Al_{La}-O_{i} in hexagonal lanthanum sesquioxide (P-3m1) (charge +1, spin 1/2, about C1 symmetry, nucleus: La with 7 O at 2.34 to 2.72 Å, 4.79 Å from the atom with the most spin) was studied in DD-PBE0 on HSE06 geometries (remark: the isotropic part lacks core polarization), where its ¹³⁹La Fermi contact hyperfine coupling equals 17.5 MHz and its axial component T of the ¹³⁹La A-tensor (A∥ = a_iso + 2T) equals 3.79 MHz.